DFT results

Calculations on an O atom (neighbours Ga at 1.84 Å (which has 5 O), Zn at 1.87 Å (4 O), Zn at 1.89 Å (4 O)) in amorphous InGaZnO_x (In/Ga/Zn molar ratio 2/1/1) (quenched structure 6, no defects, broadening of 1 eV, energy axis shifted so the ZnO peak matches experiment) with LAK with a full core hole on r2SCAN geometries (remark: such values missed their lab check; a learned potential made the glass) yield an onset energy of the oxygen K-edge NEXAFS spectrum at the 0.25 Mb level of 532.71 eV, an absorption-weighted mean photon energy ⟨E⟩ at the O K edge from 528 to 548 eV of 538.90 eV, a photon energy of the 1st of 3 absorption maxima at the oxygen K edge of 534.8 eV, an O K-edge absorption peak energy (2nd of 3 peaks) of 537.4 eV and an O K-edge XAS peak energy E_peak (3rd of 3) of 542.1 eV.

With r2SCAN+rVV10, we obtain for the reaction Mg(CH3)* + F* → Mg vacancy + MgF(CH3)(g) at a top Mg atom (originally bonded to 3 O and 3 F) on fluorinated MgO(111), with 13.1 F per nm² (1.22 nm² cell) (remark: not checked against measurements) an energy required for desorption of the etch product of 6.02 eV.

With r2SCAN with half a core hole, we obtain for an O atom (neighbours Zn at 1.98 Å (which has 4 O), In at 2.05 Å (4 O), In at 2.22 Å (6 O); 2.28 Å from the defect) at an O vacancy (charge +2; the missing O was bonded to 3 In and 1 Zn; nearest metals Zn at 2.1 Å, In at 2.2 Å, In at 2.4 Å, In at 2.6 Å and In at 3.5 Å) in amorphous InGaZnO_x (In/Ga/Zn molar ratio 2/1/3) (remark: such values missed their lab check; a learned potential made the glass; includes a lasting rearrangement of the glass) an O K-edge XANES onset shift (same atom, with defect minus without) of -0.11 eV and an O K-edge XAS spectral centroid relative to that of the same atom in the absence of the defect of -0.30 eV.

With HISS, we obtain for a regular Si-Si bond with added S near the interface of SiO2 on Si0.75Ge0.25(001) strained to Si (1.6 Å into the Si0.75Ge0.25 from interface 1) (remark: one site in one model; not checked against measurements) a passivation reaction energy (negative if exothermic) exchanging atoms with orthorhombic S8 (Fermi level at mid-gap of Si0.75Ge0.25) of -0.78 eV and a passivation reaction energy (negative if exothermic) from H2S, releasing H2 (Fermi level at mid-gap of Si0.75Ge0.25) of -0.28 eV.

Calculations on the aqueous Si(OH)₂F-OSiH₃ + F⁻ reaction (Si–O cleavage, SiO₂ cluster model) (2 additional explicit water molecules, 1 M etchant, associative mechanism) with PBE0-D3(BJ)/SMD//B3LYP-D4 (remark: this method missed its lab check) yield a G_rel of the reactant complex (RC) at 25 °C, with the infinitely separated reactants set to zero of -7.4 kJ/mol, a ΔG_TS1 relative to the sum of the isolated reactants (Si–F bond making, T = 25 °C) of 9.7 kJ/mol, a G_rel of the intermediate (adduct, 25 °C, separated reactants as reference) of -8.6 kJ/mol, a Gibbs energy at 25 °C of the second transition state, where the silicon–oxygen bond breaks, referenced to infinitely separated reactants of 40.2 kJ/mol and a ΔG(separated reactants → product complex) at 25 °C of 0.9 kJ/mol.

With rev-vdW-DF2, we obtain for an ordered monolayer of the thiol C11H25NS (R-SH → RS* + H*, R = 11-aminoundecyl, H* on a surface anion) on bare rutile TiO2(110) (3.49 molecules per nm², 2 per cell) (remark: not checked against measurements; sensitive to the slab's thickness; protons moved, so the layer isn't quite the equation's product) a reaction energy per molecule relative to the uncoated surface and gas-phase molecules (negative = favorable) of -1.76 eV and an area-normalized reaction energy with respect to the uncoated substrate and the vapor (negative values favorable) of -6.1 eV/nm².

Calculations on intergranular diffusion of Mg along the Σ5 (310)[001] symmetrical tilt boundary in fcc Al with RPBE (remark: the same calculation in r2SCAN missed its lab check) yield a segregation energy referenced to the solute's lowest-energy site in bulk Al (negative values favor segregation) of -0.49 eV.

Calculations on an Ir-on-Al substitution (IrAl) in α-Al₂O₃ (R3̄c, no. 167) (charge -3, spin 1/2, about C1 symmetry, nucleus: Al with 3 O at 1.79 to 1.81 Å, 2.34 Å from the atom with the most spin) with DD-PBE0 on HSE06 geometries (remark: this charge is never the stable one; the sign means little, as η is near 1) yield a quadrupole coupling constant CQ(²⁷Al) of 4.58 MHz.

With rev-vdW-DF2//r2SCAN+rVV10, we obtain for MgCp2 adsorbed on bare monoclinic HfO2(-111) (associative (non-dissociative) adsorption at 0.76 nm⁻²) (remark: not checked against measurements; partly dissociated, with a bond stretched by over 18%) a binding energy to the surface (negative if bound) of -2.11 eV.

With HSE06, we obtain for the Pt–F complex (Pt_{Si}–Fᵢ) in Si (total magnetic moment 0 μB for q = +1 and 1 μB for q = 0, metastable configuration at q = 0) (remark: it has rearranged away from the named sites; such values missed their lab check) an emission bandwidth at 0 K for electron capture by a center of charge +1 of 0.08 eV and a FWHM at 0 K of the luminescence from hole capture by a centre of charge 0 of 0.09 eV.

Calculations on the Ge–Li complex (GeGa–LiGa) in GaN (net charge 0, electron spin 1/2, roughly Cs local symmetry) with r2SCAN on HSE06 geometries yield a total spin population on the Ga atoms of -0.02 electrons, a total spin population on the Ge atoms of 0.00 electrons, a total spin population on the Li atoms of 0.02 electrons and a total spin population on the N atoms of 1.00 electrons.

With B3LYP-D4/C-PCM, we obtain for the aqueous cleavage of the Si-O bond of Si(OSiH3)(CH3)2-OSiH3 (a cluster model of a low-k organosilicate) by H2F3⁻ (3 further explicit waters, etchant at 1 mol/L, associative path) (remark: this method missed its lab check; a lower path may exist) a G(top) − G(bottom) at 25 °C for the two points that set the ωB97M-V barrier of 91.1 kJ/mol.